Relaxed structures from a DFT study of these cases:
- dicarbonyl(methylcyclopentadienyl)(nitrosyl)molybdenum adsorbed on a full inhibitor layer of acetic acid (bound by AcOH + OH* → C2H3O2* + H2O; 3.4 per nm²) on amorphous SiO2 with 4.1 OH per nm²
- the reaction [C2H3O2]* + Mo(MeCp)(CO)2(NO) → [C2H3O2]Mo(MeCp)(CO)(NO)* + CO (Mo(MeCp)(CO)2(NO) = dicarbonyl(methylcyclopentadienyl)(nitrosyl)molybdenum) at a full inhibitor layer of acetic acid (bound by AcOH + OH* → C2H3O2* + H2O; 3.4 per nm²) on amorphous SiO2 with 4.1 OH per nm²
- the reaction Mo(MeCp)(CO)2(NO) → Mo(MeCp)(CO)(NO)* + CO (Mo(MeCp)(CO)2(NO) = dicarbonyl(methylcyclopentadienyl)(nitrosyl)molybdenum) at a full inhibitor layer of acetic acid (bound by AcOH + OH* → C2H3O2* + H2O; 3.4 per nm²) on amorphous SiO2 with 4.1 OH per nm²
- the reaction O-H* + Mo(MeCp)(CO)2(NO) → O-Mo(CO)2(NO)* + MeCpH (Mo(MeCp)(CO)2(NO) = dicarbonyl(methylcyclopentadienyl)(nitrosyl)molybdenum) at a full inhibitor layer of acetic acid (bound by AcOH + OH* → C2H3O2* + H2O; 3.4 per nm²) on amorphous SiO2 with 4.1 OH per nm²
- dicarbonyl(methylcyclopentadienyl)(nitrosyl)molybdenum adsorbed on a full inhibitor layer of acetic acid (bound by AcOH + OH* → C2H3O2* + H2O; 3.4 per nm²), less one molecule per cell, on amorphous SiO2 with 4.1 OH per nm²
- the reaction O-H* + Mo(MeCp)(CO)2(NO) → O-Mo(CO)2(NO)* + MeCpH (Mo(MeCp)(CO)2(NO) = dicarbonyl(methylcyclopentadienyl)(nitrosyl)molybdenum) at a full inhibitor layer of acetic acid (bound by AcOH + OH* → C2H3O2* + H2O; 3.4 per nm²), less one molecule per cell, on amorphous SiO2 with 4.1 OH per nm²
- the reaction [C2H3O2]* + Mo(MeCp)(CO)2(NO) → [C2H3O2]Mo(MeCp)(CO)(NO)* + CO (Mo(MeCp)(CO)2(NO) = dicarbonyl(methylcyclopentadienyl)(nitrosyl)molybdenum) at a full inhibitor layer of acetic acid (bound by AcOH + OH* → C2H3O2* + H2O; 3.4 per nm²), less one molecule per cell, on amorphous SiO2 with 4.1 OH per nm²
- the reaction Mo(MeCp)(CO)2(NO) → Mo(MeCp)(CO)(NO)* + CO (Mo(MeCp)(CO)2(NO) = dicarbonyl(methylcyclopentadienyl)(nitrosyl)molybdenum) at a full inhibitor layer of acetic acid (bound by AcOH + OH* → C2H3O2* + H2O; 3.4 per nm²), less one molecule per cell, on amorphous SiO2 with 4.1 OH per nm²

They can include metastable forms and reference structures, such as a clean host or a free molecule. Learned potentials proposed many of the starting structures, and made any amorphous part.

A slab (C16H27MoNO67Si29), relaxed in r2SCAN+rVV10 with the first 34 atoms held:
141
Lattice="12.0481 0 0 -0.1842 12.0409 0 0 0 27.5" pbc="T T F"
H 6.495 8.504 6
H 1.397 2.37 6.221
H 5.891 4.253 6.189
H 11.44 11.547 6.235
O 0.269 11.591 6.618
O 0.771 2.226 6.933
O 8.161 3.645 7.092
H 10.633 4.226 7.212
Si 6.606 3.958 7.436
Si 6.571 8.685 7.449
Si 0.771 0.764 7.654
O 7.192 10.182 7.743
H 2.94 4.14 7.884
Si 9.444 3.98 8.027
O 5.941 2.668 8.148
O 7.549 7.546 8.092
O 5.076 8.57 8.086
O 2.237 0.405 8.21
O 6.488 5.182 8.481
O 9.145 0.083 8.704
O 11.695 0.874 8.784
O 9.067 5.368 8.81
O 3.884 10.753 8.875
O 9.703 2.679 8.951
Si 7.654 6.183 8.968
Si 7.948 10.878 9
Si 3.326 0.06 9.347
Si 10.2 1.178 9.301
Si 4.285 9.267 9.312
O 8.806 9.659 9.647
O 2.968 8.441 9.835
O 6.863 11.426 10.101
O 5.329 9.28 10.562
O 2.308 11.819 10.685
Si 3.008 4.301 9.324
O 3.019 5.897 9.453
O 4.469 1.162 9.658
Si 5.351 2.517 9.656
O 4.37 3.745 9.987
O 1.788 3.612 10.135
O 7.309 6.463 10.514
Si 2.855 7.021 10.567
O 6.527 2.632 10.77
O 10.321 1.098 10.906
Si 9.189 9.5 11.227
O 1.401 6.79 11.261
O 11.71 3.285 11.508
Si 1.276 3.311 11.644
O 4.133 7.028 11.58
O 10.645 10.069 11.561
O 9.017 3.185 11.748
O 9.022 7.978 11.728
Si 7.088 11.491 11.713
Si 10.433 2.378 11.91
Si 7.693 7.076 11.946
Si 4.987 8.385 11.918
Si 7.581 2.461 11.981
Si 1.991 0.287 12.131
O 7.892 0.879 12.091
O 8.145 10.358 12.1
O 1.939 1.92 12.175
O 0.313 11.819 12.383
O 6.421 7.927 12.52
O 1.675 4.572 12.626
Si 1.154 6.113 12.715
O 5.843 11.272 12.732
O 4.008 9.229 12.888
Si 11.359 10.674 12.884
O 8.082 5.905 12.979
O 2.738 11.592 13.244
O 11.677 6.112 13.312
O 10.711 1.894 13.403
O 7.032 2.861 13.457
O 0.13 9.385 13.451
O 1.883 7.188 13.707
Si 3.349 10.263 13.948
O 10.356 11.366 13.964
Si 1.1 8.474 14.367
Si 5.877 11.371 14.37
Si 8.482 5.727 14.523
Si 10.325 0.86 14.589
O 6.151 0.853 14.82
Si 7.33 1.954 14.781
O 8.997 4.238 14.795
O 8.728 1.161 14.881
O 2.819 2.247 14.932
Si 11.279 6.459 14.852
O 2.266 9.466 14.864
O 7.149 10.455 14.892
O 4.519 10.737 14.948
O 9.698 6.742 14.951
O 7.107 6.23 15.301
O 0.076 7.736 15.42
C 1.973 1.995 15.669
H 9.133 3.923 15.725
O 11.719 5.111 15.722
H 9.58 9.836 15.826
O 11.174 1.088 15.888
H 8.442 8.522 15.899
O 7.011 2.825 16.15
C 7.586 10.446 16.177
H 4.774 6.3 16.448
C 8.699 9.471 16.362
H 5.465 7.909 16.463
C 6.888 6.34 16.625
C 5.542 6.917 16.917
C 11.562 4.782 17.005
O 7.112 11.152 17.032
Mo 0.705 1.611 17.127
O 8.909 3.292 17.229
C 1.212 11.823 17.231
C 7.744 2.943 17.265
O 11.873 3.671 17.392
O 7.709 6.008 17.448
H 8.924 9.34 17.416
O 1.624 10.758 17.383
H 10.289 11.435 17.6
H 9.923 5.929 17.683
H 11.476 6.775 17.761
C 10.987 5.812 17.915
H 5.382 6.982 17.989
N 2.062 2.08 18.224
H 10.245 2.004 18.372
H 6.773 1.544 18.487
C 6.994 2.615 18.504
H 6.034 3.131 18.506
C 10.187 11.778 18.636
H 11.384 9.105 18.72
C 10.786 1.167 18.788
O 2.978 2.372 18.905
H 11.087 5.489 18.947
H 9.126 11.635 18.879
H 7.578 2.869 19.384
C 11.093 11.033 19.568
C 11.785 1.221 19.714
C 11.095 9.553 19.677
H 10.1 9.169 19.92
H 0.182 2.124 20.111
C -0.139 11.918 20.181
H 11.796 9.207 20.436
H 0.646 11.676 20.885

A slab (C10H19MoNO67Si29), relaxed in r2SCAN+rVV10 with the first 34 atoms held:
127
Lattice="12.0481 0 0 -0.1842 12.0409 0 0 0 27.5" pbc="T T F"
H 6.495 8.504 6
H 1.397 2.37 6.221
H 5.891 4.253 6.189
H 11.44 11.547 6.235
O 0.269 11.591 6.618
O 0.771 2.226 6.933
O 8.161 3.645 7.092
H 10.633 4.226 7.212
Si 6.606 3.958 7.436
Si 6.571 8.685 7.449
Si 0.771 0.764 7.654
O 7.192 10.182 7.743
H 2.94 4.14 7.884
Si 9.444 3.98 8.027
O 5.941 2.668 8.148
O 7.549 7.546 8.092
O 5.076 8.57 8.086
O 2.237 0.405 8.21
O 6.488 5.182 8.481
O 9.145 0.083 8.704
O 11.695 0.874 8.784
O 9.067 5.368 8.81
O 3.884 10.753 8.875
O 9.703 2.679 8.951
Si 7.654 6.183 8.968
Si 7.948 10.878 9
Si 3.326 0.06 9.347
Si 10.2 1.178 9.301
Si 4.285 9.267 9.312
O 8.806 9.659 9.647
O 2.968 8.441 9.835
O 6.863 11.426 10.101
O 5.329 9.28 10.562
O 2.308 11.819 10.685
Si 2.995 4.297 9.328
O 3.02 5.894 9.45
O 4.474 1.161 9.661
Si 5.351 2.521 9.657
O 4.358 3.739 9.987
O 1.778 3.617 10.156
O 7.318 6.46 10.521
Si 2.865 7.02 10.563
O 6.529 2.669 10.768
O 10.309 1.08 10.907
Si 9.207 9.49 11.215
O 1.416 6.807 11.257
O 10.692 10.019 11.477
O 11.712 3.24 11.553
O 4.143 7.026 11.574
Si 1.275 3.311 11.67
O 9.016 7.978 11.742
Si 7.098 11.477 11.711
O 9.032 3.162 11.783
Si 10.437 2.329 11.949
Si 4.98 8.391 11.92
Si 7.577 2.469 11.979
Si 7.686 7.08 11.958
Si 1.999 0.297 12.132
O 7.854 0.886 12.07
O 8.195 10.381 12.092
O 1.974 1.933 12.208
O 0.311 11.84 12.336
O 6.415 7.938 12.525
O 1.641 4.589 12.64
Si 1.142 6.139 12.705
O 5.869 11.22 12.741
Si 11.406 10.633 12.792
O 3.981 9.229 12.877
O 8.048 5.916 13.015
O 11.643 6.229 13.23
O 0.25 9.381 13.315
O 2.735 11.6 13.252
O 10.72 1.802 13.431
O 7.028 2.859 13.467
O 1.891 7.168 13.732
O 10.358 11.247 13.865
Si 3.343 10.265 13.952
Si 1.122 8.491 14.337
Si 5.88 11.345 14.377
Si 10.282 0.698 14.544
Si 8.527 5.657 14.523
O 8.672 1.004 14.73
Si 7.33 1.878 14.733
O 9.121 4.171 14.655
O 6.092 0.85 14.787
Si 11.285 6.529 14.794
O 2.267 9.477 14.888
O 7.148 10.45 14.938
O 4.522 10.713 14.948
O 9.698 6.706 14.976
O 7.18 6.009 15.429
O 0.026 7.835 15.364
H 9.365 3.789 15.516
O 11.867 5.194 15.558
O 11.034 0.796 15.916
H 8.533 8.637 15.994
H 9.643 9.99 16.033
O 7.184 2.704 16.181
C 7.622 10.556 16.211
C 8.726 9.592 16.478
O 11.892 3.351 16.705
C 11.716 4.556 16.716
C 7.13 5.861 16.765
H 5.018 5.761 16.878
O 9.247 2.663 16.978
O 7.184 11.365 16.991
H 5.676 7.37 17.089
C 8.038 2.586 17.191
C 5.834 6.32 17.34
O 8.057 5.396 17.392
H 8.872 9.481 17.549
Mo 11.087 1.601 17.81
C 11.34 5.372 17.901
H 10.255 5.526 17.874
H 11.819 6.35 17.862
C 0.731 0.742 18.315
H 5.829 6.186 18.417
C 7.434 2.343 18.518
O 1.706 0.229 18.644
H 7.193 1.276 18.563
H 6.503 2.896 18.615
C 10.209 0.078 18.688
H 11.589 4.852 18.821
H 8.135 2.592 19.309
O 9.551 11.257 19.288
N 11.045 2.408 19.424
O 10.966 2.944 20.473

A slab (C16H27MoNO67Si29), relaxed in r2SCAN+rVV10 with the first 34 atoms held:
141
Lattice="12.0481 0 0 -0.1842 12.0409 0 0 0 27.5" pbc="T T F"
H 6.495 8.504 6
H 1.397 2.37 6.221
H 5.891 4.253 6.189
H 11.44 11.547 6.235
O 0.269 11.591 6.618
O 0.771 2.226 6.933
O 8.161 3.645 7.092
H 10.633 4.226 7.212
Si 6.606 3.958 7.436
Si 6.571 8.685 7.449
Si 0.771 0.764 7.654
O 7.192 10.182 7.743
H 2.94 4.14 7.884
Si 9.444 3.98 8.027
O 5.941 2.668 8.148
O 7.549 7.546 8.092
O 5.076 8.57 8.086
O 2.237 0.405 8.21
O 6.488 5.182 8.481
O 9.145 0.083 8.704
O 11.695 0.874 8.784
O 9.067 5.368 8.81
O 3.884 10.753 8.875
O 9.703 2.679 8.951
Si 7.654 6.183 8.968
Si 7.948 10.878 9
Si 3.326 0.06 9.347
Si 10.2 1.178 9.301
Si 4.285 9.267 9.312
O 8.806 9.659 9.647
O 2.968 8.441 9.835
O 6.863 11.426 10.101
O 5.329 9.28 10.562
O 2.308 11.819 10.685
Si 2.997 4.296 9.326
O 3.002 5.892 9.46
O 4.471 1.163 9.66
Si 5.348 2.522 9.654
O 4.365 3.747 9.987
O 1.784 3.582 10.129
O 7.303 6.461 10.518
Si 2.841 7.02 10.573
O 6.534 2.653 10.757
O 10.333 1.102 10.905
Si 9.196 9.484 11.227
O 1.406 6.779 11.288
O 11.736 3.278 11.567
O 4.132 7.03 11.576
O 10.673 10.006 11.557
O 9.037 3.188 11.744
Si 1.307 3.313 11.659
O 8.998 7.969 11.74
Si 7.104 11.495 11.709
Si 10.448 2.372 11.921
Si 4.969 8.396 11.911
Si 7.595 2.473 11.959
Si 7.662 7.08 11.958
Si 1.985 0.293 12.127
O 7.9 0.892 12.059
O 8.178 10.378 12.097
O 1.969 1.921 12.199
O 0.3 11.83 12.348
O 6.399 7.953 12.525
O 1.756 4.573 12.604
O 5.868 11.277 12.738
Si 1.213 6.103 12.765
O 3.983 9.239 12.876
Si 11.397 10.643 12.858
O 7.955 5.918 13.032
O 2.721 11.587 13.239
O 10.696 1.84 13.41
O 7.036 2.87 13.435
O 11.744 6.063 13.361
O 0.235 9.414 13.435
O 1.946 7.244 13.682
Si 3.363 10.285 13.938
O 10.372 11.305 13.936
H 5.127 6.274 13.988
H 5.625 4.607 14.186
Si 1.121 8.461 14.386
Si 5.89 11.395 14.376
Si 10.231 0.76 14.516
Si 8.521 5.687 14.522
O 9.143 4.199 14.597
C 5.185 5.455 14.709
O 6.089 0.896 14.797
O 8.652 1.067 14.78
Si 7.308 1.949 14.756
Si 11.281 6.445 14.884
O 9.702 6.755 14.867
O 2.316 9.457 14.917
O 7.128 10.468 14.944
O 4.532 10.742 14.933
H 4.182 5.221 15.057
H 9.514 3.909 15.447
O 0.09 7.73 15.405
O 1.633 5.026 15.507
O 7.377 5.954 15.657
O 11.016 0.985 15.904
O 2.244 1.336 15.939
O 11.495 5.193 15.949
C 6.026 5.892 15.862
H 8.986 9.069 16.03
O 7.107 2.859 16.117
C 0.694 4.702 16.194
C 2.161 0.221 16.261
C 7.373 10.436 16.293
H 10.512 1.484 16.559
H 7.492 8.36 16.635
C 8.145 9.236 16.7
O 5.603 6.21 16.941
N 0.109 10.369 16.911
H 0.42 2.774 16.974
Mo 1.896 10.439 16.955
O 6.956 11.3 17.024
O 9.135 2.962 17.08
O 10.987 10.25 17.086
C 7.925 3.048 17.169
H 4.539 8.815 17.232
C 0.727 3.758 17.341
H 2.748 6.796 17.337
H 1.744 3.67 17.713
H 8.49 9.358 17.721
C 3.812 9.302 17.868
H 0.032 4.068 18.118
H 4.626 11.355 18.052
H 6.683 4.372 18.24
H 1.212 7.069 18.172
C 2.291 7.223 18.231
C 10.495 7.39 18.254
C 3.853 10.642 18.295
C 7.183 3.414 18.404
C 2.633 8.672 18.366
H 6.405 2.673 18.591
H 2.666 6.654 19.087
C 1.933 9.672 19.111
C 2.674 10.892 19.067
H 7.865 3.484 19.245
O 10.609 7.876 19.264
H 0.996 9.525 19.627
H 2.429 11.809 19.578

A slab (C15H27MoNO66Si29), relaxed in r2SCAN+rVV10 with the first 34 atoms held:
139
Lattice="12.0481 0 0 -0.1842 12.0409 0 0 0 27.5" pbc="T T F"
H 6.495 8.504 6
H 1.397 2.37 6.221
H 5.891 4.253 6.189
H 11.44 11.547 6.235
O 0.269 11.591 6.618
O 0.771 2.226 6.933
O 8.161 3.645 7.092
H 10.633 4.226 7.212
Si 6.606 3.958 7.436
Si 6.571 8.685 7.449
Si 0.771 0.764 7.654
O 7.192 10.182 7.743
H 2.94 4.14 7.884
Si 9.444 3.98 8.027
O 5.941 2.668 8.148
O 7.549 7.546 8.092
O 5.076 8.57 8.086
O 2.237 0.405 8.21
O 6.488 5.182 8.481
O 9.145 0.083 8.704
O 11.695 0.874 8.784
O 9.067 5.368 8.81
O 3.884 10.753 8.875
O 9.703 2.679 8.951
Si 7.654 6.183 8.968
Si 7.948 10.878 9
Si 3.326 0.06 9.347
Si 10.2 1.178 9.301
Si 4.285 9.267 9.312
O 8.806 9.659 9.647
O 2.968 8.441 9.835
O 6.863 11.426 10.101
O 5.329 9.28 10.562
O 2.308 11.819 10.685
Si 2.997 4.3 9.326
O 3.002 5.896 9.456
O 4.47 1.164 9.66
Si 5.347 2.524 9.654
O 4.365 3.749 9.986
O 1.785 3.591 10.135
O 7.309 6.459 10.52
Si 2.843 7.02 10.574
O 6.533 2.658 10.758
O 10.332 1.104 10.904
Si 9.197 9.487 11.227
O 1.411 6.777 11.295
O 11.739 3.282 11.567
O 4.135 7.027 11.574
O 10.675 10.01 11.553
O 9.036 3.19 11.742
Si 1.31 3.317 11.665
O 9.001 7.972 11.742
Si 7.104 11.496 11.707
Si 10.449 2.377 11.918
Si 4.973 8.391 11.913
Si 7.593 2.477 11.959
Si 7.669 7.077 11.962
Si 1.988 0.295 12.126
O 7.893 0.895 12.06
O 8.183 10.384 12.097
O 1.975 1.924 12.197
O 0.301 11.838 12.345
O 6.404 7.949 12.525
O 1.758 4.573 12.618
O 5.864 11.271 12.728
Si 1.219 6.105 12.774
O 3.988 9.226 12.888
Si 11.404 10.646 12.852
O 7.971 5.918 13.035
O 2.725 11.577 13.227
O 10.699 1.838 13.402
O 7.035 2.874 13.437
O 11.753 6.06 13.377
O 0.248 9.417 13.419
O 1.948 7.25 13.691
Si 3.36 10.28 13.939
O 10.384 11.302 13.938
H 5.581 4.826 14.026
H 5.074 6.473 14.351
Si 1.121 8.47 14.388
Si 5.889 11.387 14.365
Si 10.238 0.761 14.509
Si 8.538 5.676 14.526
O 9.175 4.195 14.59
Si 7.312 1.937 14.744
O 6.092 0.886 14.79
O 8.657 1.053 14.765
C 5.176 5.481 14.799
Si 11.287 6.454 14.894
O 9.706 6.758 14.878
O 2.311 9.467 14.934
O 7.126 10.456 14.922
O 4.53 10.745 14.931
H 4.201 5.129 15.128
O 0.081 7.754 15.406
H 9.455 3.868 15.467
O 1.645 5.086 15.571
O 2.142 1.4 15.668
O 7.399 5.921 15.668
O 11.021 1.004 15.893
O 11.501 5.227 15.987
C 6.106 5.573 15.963
H 9.065 9.105 15.953
C 2.071 0.312 16.077
O 7.153 2.813 16.127
C 0.697 4.727 16.227
C 7.42 10.407 16.26
H 7.578 8.313 16.445
H 10.53 1.522 16.543
H 4.954 8.747 16.49
C 8.201 9.195 16.61
N 0.028 10.486 16.833
H 0.432 2.758 16.888
H 3.804 7.465 16.916
Mo 1.813 10.587 16.9
O 10.914 10.353 17.029
O 7.037 11.265 17.016
O 9.187 2.978 17.051
O 5.8 5.425 17.112
C 7.982 2.872 17.187
C 0.716 3.721 17.321
C 4.393 8.295 17.31
H 8.521 9.241 17.645
H 1.726 3.624 17.711
H 4.693 11.187 17.8
H 5.114 7.867 18.011
C 3.532 9.299 17.999
H -0.002 3.975 18.099
C 3.811 10.68 18.163
C 7.265 2.813 18.483
H 6.489 3.579 18.489
H 6.772 1.84 18.554
C 2.287 9.022 18.621
H 1.811 8.054 18.674
C 2.726 11.275 18.883
H 2.848 0.26 19.209
C 1.785 10.244 19.16
H 7.958 2.949 19.307
H 0.852 10.364 19.691

A slab (C8H20O64Si29), relaxed in r2SCAN+rVV10 with the first 34 atoms held:
121
Lattice="12.0481 0 0 -0.1842 12.0409 0 0 0 27.5" pbc="T T F"
H 6.495 8.504 6
H 1.397 2.37 6.221
H 5.891 4.253 6.189
H 11.44 11.547 6.235
O 0.269 11.591 6.618
O 0.771 2.226 6.933
O 8.161 3.645 7.092
H 10.633 4.226 7.212
Si 6.606 3.958 7.436
Si 6.571 8.685 7.449
Si 0.771 0.764 7.654
O 7.192 10.182 7.743
H 2.94 4.14 7.884
Si 9.444 3.98 8.027
O 5.941 2.668 8.148
O 7.549 7.546 8.092
O 5.076 8.57 8.086
O 2.237 0.405 8.21
O 6.488 5.182 8.481
O 9.145 0.083 8.704
O 11.695 0.874 8.784
O 9.067 5.368 8.81
O 3.884 10.753 8.875
O 9.703 2.679 8.951
Si 7.654 6.183 8.968
Si 7.948 10.878 9
Si 3.326 0.06 9.347
Si 10.2 1.178 9.301
Si 4.285 9.267 9.312
O 8.806 9.659 9.647
O 2.968 8.441 9.835
O 6.863 11.426 10.101
O 5.329 9.28 10.562
O 2.308 11.819 10.685
Si 3.002 4.298 9.327
O 3.012 5.893 9.465
O 4.472 1.164 9.662
Si 5.353 2.522 9.656
O 4.369 3.746 9.989
O 1.791 3.582 10.133
O 7.311 6.464 10.517
Si 2.848 7.023 10.578
O 6.54 2.665 10.759
O 10.34 1.102 10.906
Si 9.199 9.494 11.219
O 1.409 6.774 11.286
O 10.681 10.026 11.5
O 11.743 3.277 11.573
O 4.132 7.039 11.587
Si 1.314 3.31 11.662
O 9.013 7.979 11.737
Si 7.099 11.496 11.713
O 9.049 3.183 11.762
Si 10.459 2.366 11.927
Si 7.677 7.09 11.95
Si 4.974 8.404 11.926
Si 7.598 2.477 11.964
Si 2.007 0.287 12.136
O 7.897 0.897 12.051
O 8.186 10.386 12.094
O 1.972 1.92 12.21
O 0.324 11.815 12.359
O 6.411 7.948 12.521
O 1.756 4.569 12.614
O 5.869 11.284 12.747
Si 1.219 6.104 12.763
Si 11.411 10.617 12.815
O 4.002 9.255 12.891
O 8.001 5.926 13.013
O 2.748 11.609 13.255
O 10.73 1.825 13.416
O 7.045 2.883 13.442
O 11.754 6.062 13.375
O 0.2 9.355 13.379
O 1.954 7.23 13.688
H 5.412 5.264 13.784
O 10.372 11.27 13.892
Si 3.359 10.28 13.972
Si 1.145 8.48 14.363
Si 5.884 11.395 14.391
Si 10.228 0.718 14.481
Si 8.537 5.707 14.515
O 9.156 4.216 14.624
O 8.661 1.053 14.73
Si 7.322 1.944 14.75
H 4.087 6.031 14.71
O 6.096 0.903 14.807
C 5.065 5.564 14.776
Si 11.304 6.482 14.888
O 9.72 6.767 14.893
O 2.263 9.509 14.893
O 7.161 10.503 14.917
O 4.524 10.769 14.96
H 9.691 4.011 15.401
H 5.007 4.652 15.373
C 6.049 6.498 15.396
O 0.105 7.771 15.406
O 1.643 5.018 15.555
O 7.31 5.939 15.56
H 9.402 9.542 15.688
O 5.832 7.605 15.79
O 10.979 0.858 15.905
O 11.498 5.219 15.959
O 7.16 2.835 16.131
C 0.671 4.651 16.166
C 7.601 10.547 16.209
H 8.167 8.537 16.429
H 10.477 1.412 16.522
C 8.644 9.518 16.47
H 0.398 2.62 16.627
O 7.167 11.343 17.002
O 9.194 2.811 17.094
C 8.003 3.044 17.15
C 0.635 3.545 17.162
H 9.09 9.678 17.447
H 1.615 3.43 17.617
H 11.909 3.705 17.909
H 6.932 4.616 18.06
C 7.314 3.631 18.334
H 6.459 3.013 18.605
H 8.007 3.718 19.165

A slab (C8H20O64Si29), relaxed in r2SCAN+rVV10 with the first 34 atoms held:
121
Lattice="12.0481 0 0 -0.1842 12.0409 0 0 0 27.5" pbc="T T F"
H 6.495 8.504 6
H 1.397 2.37 6.221
H 5.891 4.253 6.189
H 11.44 11.547 6.235
O 0.269 11.591 6.618
O 0.771 2.226 6.933
O 8.161 3.645 7.092
H 10.633 4.226 7.212
Si 6.606 3.958 7.436
Si 6.571 8.685 7.449
Si 0.771 0.764 7.654
O 7.192 10.182 7.743
H 2.94 4.14 7.884
Si 9.444 3.98 8.027
O 5.941 2.668 8.148
O 7.549 7.546 8.092
O 5.076 8.57 8.086
O 2.237 0.405 8.21
O 6.488 5.182 8.481
O 9.145 0.083 8.704
O 11.695 0.874 8.784
O 9.067 5.368 8.81
O 3.884 10.753 8.875
O 9.703 2.679 8.951
Si 7.654 6.183 8.968
Si 7.948 10.878 9
Si 3.326 0.06 9.347
Si 10.2 1.178 9.301
Si 4.285 9.267 9.312
O 8.806 9.659 9.647
O 2.968 8.441 9.835
O 6.863 11.426 10.101
O 5.329 9.28 10.562
O 2.308 11.819 10.685
Si 3.002 4.298 9.327
O 3.011 5.893 9.465
O 4.472 1.164 9.662
Si 5.352 2.522 9.656
O 4.368 3.746 9.989
O 1.791 3.583 10.133
O 7.313 6.462 10.518
Si 2.848 7.022 10.578
O 6.539 2.663 10.759
O 10.339 1.101 10.906
Si 9.2 9.494 11.219
O 1.408 6.774 11.287
O 10.682 10.027 11.5
O 11.743 3.275 11.573
O 4.132 7.038 11.586
Si 1.314 3.31 11.662
O 9.014 7.98 11.737
Si 7.099 11.495 11.713
O 9.048 3.183 11.759
Si 10.458 2.366 11.926
Si 4.975 8.403 11.925
Si 7.598 2.477 11.964
Si 7.679 7.09 11.951
Si 2.008 0.287 12.136
O 7.897 0.896 12.056
O 8.187 10.387 12.093
O 1.974 1.92 12.21
O 0.323 11.818 12.359
O 6.412 7.947 12.52
O 1.756 4.569 12.614
O 5.868 11.283 12.745
Si 1.219 6.105 12.764
Si 11.411 10.62 12.815
O 4.001 9.254 12.89
O 8.006 5.929 13.016
O 2.748 11.608 13.255
O 10.725 1.826 13.415
O 7.046 2.883 13.441
O 11.755 6.064 13.379
O 0.203 9.36 13.379
O 1.954 7.234 13.686
H 5.395 5.239 13.833
O 10.372 11.271 13.893
Si 3.36 10.28 13.971
Si 1.145 8.482 14.362
Si 5.886 11.391 14.388
Si 10.229 0.72 14.483
Si 8.548 5.698 14.515
O 9.178 4.212 14.606
O 8.663 1.056 14.744
Si 7.321 1.944 14.748
H 4.102 6.119 14.708
O 6.1 0.9 14.807
C 5.054 5.605 14.805
Si 11.308 6.482 14.894
O 9.722 6.765 14.901
O 2.266 9.51 14.894
O 7.172 10.503 14.903
O 4.527 10.765 14.958
H 9.649 3.969 15.415
H 4.938 4.726 15.444
C 6.079 6.511 15.397
O 0.106 7.775 15.406
O 1.652 5.027 15.537
O 7.316 5.903 15.561
H 9.455 9.648 15.725
O 5.909 7.635 15.766
O 10.989 0.856 15.904
O 11.513 5.226 15.969
O 7.157 2.839 16.127
C 0.686 4.656 16.157
C 7.58 10.529 16.207
H 8.241 8.542 16.351
H 10.5 1.415 16.525
C 8.663 9.542 16.467
H 0.439 2.622 16.608
O 7.088 11.282 17.009
O 9.195 2.86 17.079
C 7.997 3.059 17.144
C 0.668 3.545 17.148
H 9.052 9.673 17.472
H 1.655 3.438 17.592
H 11.948 3.692 17.904
H 6.948 4.626 18.076
C 7.302 3.626 18.335
H 6.428 3.022 18.577
H 7.984 3.682 19.177
